DFT results

amorphous mixed oxide of indium, gallium and zinc in the atomic proportions 3:1:1, Ga atom (bonded to 4 O; 3.20 Å from the defect) at an O vacancy with one H 2.9 Å away (charge -1; as H on metal; the missing O was bonded to 2 In, 1 Ga and 1 Zn; the metals nearest to the vacant site are Ga at 1.4 Å, In at 2.0 Å, In at 2.2 Å, Zn at 2.4 Å and Ga at 3.2 Å) / r2SCAN (remark: not checked against measurements; a learned potential made the glass; the structure isn't a minimum in HSE06; it may ionize in a larger cell; metals trap two of the electrons, and in HSE06 such forms are almost never as stable as charge +1; without the cell's charged background, about 0.2 eV higher per unit of positive charge; with the core hole its sign may differ) / Ga 1s BE shift (initial state only) vs. mean Ga BE of the defect-free film 0.05 eV / initial-state chemical shift of the Ga 1s XPS binding energy from the same atom's defect-free value -0.14 eV
amorphous Ga-Zn-O with Ga:Zn = 5:1, Ga atom (with a share of the trapped electrons; neighbours O at 1.85, 1.88 and 1.90 Å; nearest metal Ga at 2.45 Å; 1.61 Å from the defect) at an O vacancy (charge 0; the missing O was bonded to 2 Ga and 1 Zn; nearest metals Ga at 1.6 Å, Ga at 1.6 Å, Zn at 2.3 Å, Ga at 2.9 Å and Ga at 3.2 Å) / r2SCAN (remark: not checked against measurements; a learned potential made the glass; with the core hole its sign may differ) / Ga 1s BE shift (initial state only) vs. mean Ga BE of the defect-free film -0.15 eV / initial-state chemical shift of the Ga 1s XPS binding energy from the same atom's defect-free value 0.22 eV